DFT results

orthorhombic (Pca2_1) Hf0.5Zr0.5O2(111) ferroelectric capacitor with Ru(0001) electrodes at zero bias, tFE = 6 cation layers, ordered cations, hcp-Ru strained to the FE lattice, abrupt monodomain model, P vs. cubic fluorite, 1/2 extra H per outermost cation at the FE/top electrode interface, P_down state by RPBE on r²SCAN+rVV10 geometries (remark: not checked against measurements; includes any change in the interface's reconstruction) => energy change from the stoichiometric interface (relative to H2 at 0 K, uncorrected) -0.08 eV per H added
orthorhombic (Pca2_1) Hf0.5Zr0.5O2(001) ferroelectric capacitor with W(110) electrodes at zero bias, thickness 8 cation layers, ordered alloy, bcc-W strained to the film's in-plane lattice, single domain, abrupt interfaces, cubic fluorite as the polarization reference, top interface enriched by 1/2 H per outermost cation, polarization pointing up by LDA on r²SCAN+rVV10 geometries (remark: not checked against measurements; includes any change in the interface's reconstruction) => energy change from the stoichiometric interface (relative to H2 at 0 K, uncorrected) -0.82 eV per H added
(0001)-oriented wurtzite Al0.67Sc0.33N between shorted (111)-oriented aluminum electrodes, 8 cation planes thick, ordered alloy with zigzag chains of the rarer cation, fcc Al strained to fit the film, abrupt single-domain model, with 1/3 H added for each outermost cation at its top interface, polarized toward the top interface by PBEsol on r²SCAN+rVV10 geometries (remark: not checked against measurements; an electrode reconstructed; an electrode reconstructed in the reference capacitor; includes any change in the interface's reconstruction) => energy change from the stoichiometric interface (relative to H2 at 0 K, uncorrected) 0.04 eV per H added
orthorhombic (Pca2_1) Hf0.5Zr0.5O2(001) ferroelectric capacitor with Mo(110) electrodes at zero bias, thickness 8 cation layers, ordered alloy, bcc-Mo strained to the film's in-plane lattice, single domain, abrupt interfaces, cubic fluorite as the polarization reference, top interface enriched by 1/2 H per outermost cation, polarization pointing up by PBEsol on r²SCAN+rVV10 geometries (remark: not checked against measurements; includes any change in the interface's reconstruction) => energy change from the stoichiometric interface (relative to H2 at 0 K, uncorrected) -0.77 eV per H added